Computed values

## Mo(110), with half a layer of O in threefold hollows (2×1), surface Mo atom (bonded to H, O and 10 Mo, and to S of the adsorbate; 1.1 Å below the adsorbate-free surface's top heavy atom) beside reacted EtSH (split into C2H5S (on Mo) and H (on Mo)), coverage 0.89 per nm²
r2SCAN on r2SCAN+rVV10 geometries results
remark: other products may be lower
Mo Bader charge (ground state): 0.66 e
Bader charge on core-ionised Mo, counting the hole's positive charge: 0.19 e

## one Mo atom on free-standing monolayer 1H-MoS2 with a 21.8° tilt boundary of pentagons and heptagons, with Mo-Mo bonds, as adsorbed
r2SCAN+rVV10 results
Bader partial charge of molybdenum: 0.68 e
Hirshfeld magnetic moment of Mo: 0.62 μ_B
total spin moment M_tot: 0 μ_B
closest Mo–S distance: 2.36 angstrom
shortest Mo–Mo interatomic distance: 2.44 angstrom

## 2H-MoS₂ (P6₃/mmc), sulfur vacancy complexed with oxygen on the sulfur site, 2H phase, at the experimental lattice parameters, q = 0
r²SCAN results
q_Bader(Mo) averaged over 3 atoms 1.7 Å from the defect center: 1.22 e
q_Bader(S) averaged over 6 atoms 3.4 Å from the defect center: -0.65 e
q_Bader(S) averaged over 6 atoms 3.6 Å from the defect center: -0.61 e

## HfO₂(-111) (monoclinic, hydroxylated, 2.3 terminal OH nm⁻² + 2.3 bridging OH nm⁻²), Mo atom (in HMoO3; bonded to 3 O, and to 2 O of the surface) of the adsorbed product of the step O-MoO2Cl* + H2O → O-MoO2(OH)* + HCl (earlier: MoO2Cl2 binds at O-H and loses Cl as HCl), adsorbate coverage of 0.76 per nm²
r2SCAN on r2SCAN+rVV10 geometries results
remark: the product may have lower forms; less sure, as electrons probably drifted into a level that the hole pulls down
Bader charge on core-ionised Mo, counting the hole's positive charge: 2.44 e
adsorbate Bader electron gain in the core-hole state (overstates charge transfer): 0.63

## Ir (Fm-3m), substitutional molybdenum impurity
r²SCAN results
partial charge on molybdenum from Bader analysis: 1.23 e
Mo site moment, m(Mo): 0.0 μ_B
relaxation volume: 0.9 Å³
nearest Mo–Ir separation: 2.70 angstrom

## InGaZnO₄ (amorphous, 6.9 surface OH per nm²), Mo atom (in MoO2; bonded to 2 O, and to 2 O of the surface) of the adsorbed product of the step O-H* + O-MoO2Cl* → (O)2MoO2* + HCl (earlier: MoO2Cl2 binds at O-H and loses Cl as HCl), adsorbate coverage of 0.86 per nm²
r2SCAN on r2SCAN+rVV10 geometries results
remark: one small patch, and a learned potential made the glass; the surface is metastable, as it has a lower form; the product may have lower forms
Mo Bader charge (ground state): 2.65 e

## metal-insulator-metal stack (amorphous SiO₂, Mo(110) electrodes, O excess of 1.8 atoms/nm²), Mo atom (bonded to 1 O at 2.31 Å, 10 Mo at 2.56 to 3.30 Å and 1 Si at 2.80 Å; 3.9 Å from the defect's centre; 0.3 Å outside the electrode's outer plane) at Cl on O's site (2.0 Å into the amorphous SiO2 from the electrode's outer plane) in a stack
r²SCAN results
remark: one small model of the interface; the stack has a lower, rebuilt form; includes a wider rearrangement of the stack; atoms move off their sites
Mo Bader charge (ground state): 0.28 e

## TaN (P-6m2), vacancy-assisted molybdenum migration, replacing tantalum, with a tantalum-site vacancy as its partner
r²SCAN results
Bader charge on Mo in the most stable configuration: 1.16 e
μ(Mo) in the lowest-energy state: 0.0 μ_B
relaxation volume Ω_rel of the lowest-energy state: -5.8 Å³
shortest Mo-N distance in the lowest-energy state: 2.14 angstrom

## clean TiN(100) slab, Mo atom (bonded to 6 F, and to N of the surface) of intact adsorbed MoF6, adsorbate coverage of 0.86 per nm²
r2SCAN on r2SCAN+rVV10 geometries results
Mo Bader charge (ground state): 2.31 e
Bader charge on core-ionised Mo, counting the hole's positive charge: 1.95 e
adsorbate Bader electron gain in the core-hole state (overstates charge transfer): 1.15

## Si(111), with one H on each top Si atom, Mo atom (in Cl2HMoO2; bonded to 2 O, H and 2 Cl, and to Si of the surface) of reacted MoO2Cl2 (split into Cl2MoO (on H and Si) and O (on Si)), coverage 0.87 per nm²
r2SCAN on r2SCAN+rVV10 geometries results
remark: other products may be lower
Mo Bader charge (ground state): 1.87 e